Simulation summary

At the GGA-PBEsol level, the band of the C-C stretch of CH3 bonded to C (mixed with the rock of CH3 bonded to C; the higher in wavenumber of 2 such; one mode per cell) at the reacting site after the step O-AlMe(OiPr)* + H2O → O-Al(OH)(OiPr)* + CH4 (earlier: AlMe2(OiPr) monomer binds at O-H and loses Me as CH4) on OH-terminated amorphous InGaZnO4 (6.9 OH nm⁻²) (cell area 1.2 nm²) (remark: not checked against measurements; one small patch, and a learned potential made the glass; the product may have lower forms; rough, from few k-points) shows an absolute IR intensity A per cell (E ∥ surface, both directions summed) of 9.7 km/mol.
At the rev-vdW-DF2 level, the band of the rock of CH3 bonded to C (mixed with the skeletal bend at CH bonded to two C and O; the 4th highest in wavenumber of 4 such; one mode per cell) at the reacting site after the step AlMe2(OiPr) → AlMe(OiPr)* + Me* on clean Ru(0001) (cell area 1.0 nm²) (remark: not checked against measurements; the product may have lower forms) shows an IR intensity per cell with the field normal to the surface of 0.2 km/mol.
At the GGA-PBEsol level, the band of the C-C stretch of CH bonded to two C and Hf (the lower in wavenumber of 2 such; one mode per cell) at the reacting site after the step O-H* + Hf(MeCp)2Me(OMe) → O-Hf(MeCp)Me(OMe)* + MeCpH on α-cristobalite SiO2(101) surface with 4.9 single silanol groups per nm² (cell area 1.6 nm²) (remark: not checked against measurements; the product may have lower forms; rough, from few k-points) shows an absolute IR intensity A per cell (E ∥ surface, both directions summed) of 1.8 km/mol.
According to r2SCAN+rVV10, the band of the bend of SiH bonded to three Mo (the lower in wavenumber of 2 such; one mode per cell) at the reacting site after the step SiH4 → SiH3* + H* on clean Mo(110) (cell area 1.1 nm²) (remark: not checked against measurements; the product may have lower forms) has an IR intensity per cell with the field normal to the surface of 1.1 km/mol.
At the GGA-PBEsol level, the band of the skeletal bend at CH bonded to two C and Hf (the lower in wavenumber of 2 such; 2 modes per cell) at the reacting site after the step N-H* + HfCp(NMe2)3 → N-Hf(C5H5)(NMe2)2* + HNMe2 on β-Si3N4(0001) surface terminated with 6.0 NH2 and 6.0 NH per nm² (cell area 1.5 nm²) (remark: not checked against measurements; the product may have lower forms; rough, from few k-points) shows an absolute IR intensity A per cell (E ∥ surface, both directions summed) of 50 km/mol.
At the r2SCAN+rVV10 level, the band of the symmetric Si-C stretch of CH3 bonded to Si (one mode per cell) at the reacting site after the step Si-H* + SiMe3(NMe2) → Si-SiMe3* + HNMe2 on Si(110), with one H on each top Si atom (1.3 nm² cell) (remark: not checked against measurements; the product may have lower forms) shows an IR intensity per cell with the field normal to the surface of 6.7 km/mol.
According to GGA-PBEsol, the band of the symmetric C-H stretch of CH3 bonded to C (one mode per cell) at the reacting site after the step Ru(EtCp)2 → C14H17Ru* + H* (Ru(EtCp)2 dissociates at a C-H bond of an ethyl's CH3) on Ir(111), with a quarter layer of O in fcc hollows (2×2) (1.0 nm² cell) (remark: not checked against measurements; the product may have lower forms) has an IR intensity per cell with the field normal to the surface of 1.4 km/mol.
According to rev-vdW-DF2, the band of the O-H stretch of OH bonded to two Hf (one mode per cell) at the reacting site before the step O-H* + (O)2HfCl2* → (O)3HfCl* + HCl (earlier: HfCl4 binds at O-H and loses Cl as HCl, then the grafted group loses Cl as HCl to another O-H; one surface proton had also moved) on hydroxylated monoclinic HfO2(001) (bridging OH density 7.6 nm⁻²) (cell area 1.1 nm²) (remark: not checked against measurements) has an IR intensity per cell with the field normal to the surface of 6.7 km/mol.
At the r2SCAN+rVV10 level, the band of the C-H stretch of CH3 bonded to N (the higher in wavenumber of 2 such; one mode per cell) at the reacting site after the step SiMe3(NMe2) → SiMe3* + NMe2* on bare InP(110) (1.5 nm² cell) (remark: not checked against measurements; the product may have lower forms) shows an IR intensity per cell with the field normal to the surface of 26 km/mol.
According to GGA-PBEsol, the band of the bend of OH bonded to three La (mixed with the bend of OH bonded to Hf and two La; the 2nd highest in wavenumber of 3 such; 2 modes per cell) at the reacting site after the step O-H* + HfCl4 → O-HfCl3* + HCl on hydroxylated hexagonal La2O3(0001), with 10.0 OH per nm² (1.2 nm² cell) (remark: not checked against measurements; one of several forms of this termination; the product may have lower forms; rough, from few k-points) has an absolute IR intensity A per cell (E ∥ surface, both directions summed) of 150 km/mol.
According to GGA-PBEsol, the band of the umbrella of CH3 bonded to Al (2 modes per cell) at the reacting site after the step O-SiMe3* + AlMe3 → O-AlMe2* + SiMe4 (earlier: SiMe3(NMe2) binds at O-H and loses NMe2 as HNMe2) on (0001)-oriented α-Al2O3 with a hydroxylated surface (15.3 bridging OH sites/nm²) (cell area 1.4 nm²) (remark: not checked against measurements; the product may have lower forms) has an IR intensity per cell with the field normal to the surface of 38 km/mol.
At the rev-vdW-DF2 level, the band of the umbrella of CH3 bonded to two Rh (mixed with the antisymmetric deformation of CH3 bonded to two Rh; one mode per cell) at the reacting site after the step AlMe3 → AlMe2* + Me* on clean Rh(111) (cell area 1.0 nm²) (remark: not checked against measurements; the product may have lower forms) shows an IR intensity per cell with the field normal to the surface of 1.0 km/mol.
According to GGA-PBEsol, the band of the antisymmetric Mo-Cl stretch of Cl bonded to Cu and Mo (one mode per cell) at the reacting site after the step MoO2Cl2 → MoOCl2* + O* on clean Cu(111) (cell area 0.9 nm²) (remark: not checked against measurements; the product may have lower forms) has an IR intensity per cell with the field normal to the surface of 0.0 km/mol.